* Sc2NiGa [P4/mmm], (110) surface, 6.8 Å film: DFT (r2SCAN) mean distance to the closest neighbouring atom 2.710 Å, z<sub>max</sub> − z<sub>min</sub> of the slab's atomic positions 4.839 Å, smallest interatomic separation 2.505 Å
* LaHCl<sub>2</sub> [R3m, No. 160], neutral copper in an interstitial position, supercell size: 28 atoms: PBEsol+D3(BJ) calculated widest DOS gap near the Fermi level E<sub>F</sub> 2.387 eV, calculated energy separation between the highest filled and lowest empty states 0.155 eV
* ZnPS<sub>3</sub>, cadmium incorporated on the zinc sublattice in a sheet, 1-in-6 replacement: hybrid DFT (HSE06) ionisation energy 6.99 eV
* BaNaBO<sub>3</sub> [C2/m, No. 12], neutral barium-site vacancy, supercell size: 48 atoms: DFT (r2SCAN) calculated widest DOS gap near the Fermi level E<sub>F</sub> 4.415 eV, calculated energy separation between the highest filled and lowest empty states 0.000 eV
* ordered In<sub>0.4</sub>Al<sub>0.6</sub>P<sub>0.8</sub>As<sub>0.2</sub> [Imm2, No. 44]: DFT-PBEsol harmonic mean of the directional hole effective masses 0.388 m₀
* Co<sub>4</sub>NbSc [F-43m, No. 216], neutral niobium antisite on the scandium site, supercell size: 24 atoms: DFT (LDA) density of states within about 0.4 eV of the Fermi energy 1.407 states/eV per atom, net μ<sub>spin</sub> per cell 0.001 μ_B, largest atomic spin magnetic moment 0.000 μ_B
* Hf3N [R-3c], (10-10) surface, 8.0 Å film: DFT-PBEsol surface energy γ 2.40 J m-2
* Sn<sub>2</sub>Ni<sub>3</sub>CuSb [Cm, No. 8], (010) facet, slab thickness = 6.0 Å: hybrid DFT (HSE06) density of states within about 0.2 eV of the Fermi energy 0.357 states/eV per atom
* MgCs<sub>2</sub>Cl<sub>4</sub> [I4/mmm, No. 139], (100) facet, slab thickness = 10.1 Å: N12-SX calculated electronic band gap 5.27 eV
* MgCd4S3Te2 [I-4m2], (100) surface, 6.5 Å film: hybrid DFT (HSE06) calculated minimum direct energy gap 2.032 eV
* Ti2NbCo8Al [Fmmm]: DFT (r2SCAN) atomic volume 11.7 Å³ per atom
* HfSiO<sub>4</sub> (hafnium orthosilicate) [I4<sub>1</sub>/amd, No. 141]: DD-r²SCANH calculated widest DOS gap near the Fermi level E<sub>F</sub> 8.424 eV, calculated energy separation between the highest filled and lowest empty states 8.424 eV [measured: HfSiO4 (amorphous): band gap = 6.0 eV]
* Ta<sub>3</sub>Li<sub>2</sub>N<sub>5</sub> [C2/m, No. 12], (110) facet, slab thickness = 7.7 Å: SG4 work function Φ 2.85 eV
* TlCaI<sub>3</sub> [P2<sub>1</sub>/m, No. 11], sheet, 4-layer-thick film: hybrid DFT (HSE06) calculated electronic band gap 3.97 eV
* Sr<sub>2</sub>OI<sub>2</sub> [Ibam, No. 72]: DFT (r2SCAN) calculated widest DOS gap near the Fermi level E<sub>F</sub> 3.812 eV, calculated energy separation between the highest filled and lowest empty states 3.812 eV
* Ta<sub>2</sub>Hf<sub>5</sub>C<sub>7</sub> [P-1, No. 2], neutral tantalum antisite on the hafnium site (site 2 of 3), supercell size: 28 atoms: DFT (r2SCAN) density of states within about 0.4 eV of the Fermi energy 0.211 states/eV per atom